DFT results

HfCa$_6$O$_8$ (No. 225), Al incorporated on the Hf sublattice by r²SCAN with HSE06 band edges => ZPL energy for electron capture by the 0 charge state 4.32 eV, relaxation energy E$_{rel}$ (electron capture, initial charge 0) 1.31 eV, avg. phonon energy (e⁻ capture at q = 0) 56 meV, Huang–Rhys factor S (lower bound, electron capture, q = 0) 23.3, classical CC-diagram barrier to nonradiative electron trapping by a defect of charge 0 1.72 eV, peak emission energy E$_{em}$ for electron capture at charge 0 (if radiative) 3.01 eV
pentahydroborite (CaB$_2$O(OH)$_6$·2H$_2$O), (0 0 1)-oriented surface, outermost layer H, subsurface OH by r²SCAN+rVV10 => surface energy σ 0.46 J/m²
Sc$_x$Mg$_{1-x}$B$_2$ (x = 0.25) (No. 191), disordered solid solution by r2SCAN => average scandium–boron nearest-neighbour (NN) separation 2.50 Å, average magnesium–boron nearest-neighbour (NN) separation 2.51 Å
Cu$_2$SiTe$_3$ (No. 9), Si antisite on the Te site, 4a (0.38, 0.08, 0.13), allowed μ$_i$ giving the lowest defect ΔH$_f$ by r²SCAN+rVV10 with HSE06 band edges (remark: further charges may be stable) => formation energy (charge 0, Fermi level at VBM) 1.62 eV, formation energy (charge -1, Fermi level at VBM) 1.65 eV, formation energy (charge -2, Fermi level at VBM) 1.76 eV
Ba2In5P5 (Pnma), interstitial H by r²SCAN+rVV10 with HSE06 band edges (remark: further charges may be stable) => E(−/+) - E$_{VBM}$ 0.11 eV, E$_{CBM}$ - E(−/+) 0.75 eV
C-type yttria, Hf incorporated on the Y sublattice complexed with Si incorporated on the Y sublattice by PBE0 => E(2+/3+) - E$_{VBM}$ 0.90 eV, E(0/2+) - E$_{VBM}$ 4.72 eV, E(−/0) - E$_{VBM}$ 5.45 eV, E(2−/−) - E$_{VBM}$ 5.88 eV
ZnErCsSe$_3$ (No. 63), Zr incorporated on the Er sublattice by r²SCAN+rVV10 with HSE06 band edges (remark: 4f levels left out) => E(0/+) - E$_{VBM}$ 1.99 eV, E$_{CBM}$ - E(0/+) 1.06 eV, E(−/0) - E$_{VBM}$ 2.79 eV, E$_{CBM}$ - E(−/0) 0.26 eV
Bi2AlSe2BrCl4 (P-1), (010)-oriented surface, Cl termination above half a layer of Br and Bi, from the bulk band edges by HSE06 => electron affinity (EA) 5.08 eV
Ce1 In4 Pd1 (Cmcm), (001) facet, a half layer of CePdIn termination above In by r2SCAN => workfunction 3.58 eV
Mg$_2$Sr$_{11}$Si$_{10}$ (No. 12), (0 0 1)-oriented surface, outermost layer a half layer of Sr, subsurface Si by r2SCAN => Δz of surface Sr (positive away from the slab center) 0.29 Å
YIrF6 (R-3), O on F's site by r²SCAN with HSE06 band edges (remark: further charges may be stable) => number of singly occupied orbitals in the 0 charge state 1, number of singly occupied orbitals in the -1 charge state 0.00
LuHoGe$_2$O$_7$ (No. 92), disordered solid solution by HSE06 (remark: 4f levels left out) => calculated band-gap bowing 0.01 eV
rutile germania (No. 136), S$_\text{i}$ diffusion, q=+2 by r2SCAN => migration energy (E$_m$) parallel to [1 1 0] 2.32 eV, upper bound on the 3D migration barrier 2.51 eV
MoGaO$_4$ (No. 109), (1 1 0)-oriented surface, outermost layer a half layer of O, subsurface a half layer of O, GaMo, 2 O, 2 O and GaMo by r²SCAN+U => surface energy σ 1.23 J/m²
BaGeOF$_4$ (No. 57), Al incorporated on the Ge sublattice by r²SCAN with HSE06 band edges (remark: further charges may be stable) => full width at half maximum of the emission band at 300 K for electron capture at charge 0 0.78 eV
Zr8Pd3Zn (P4/mmm), (001) surface, ending in Zn over Zr by r2SCAN => workfunction 4.01 eV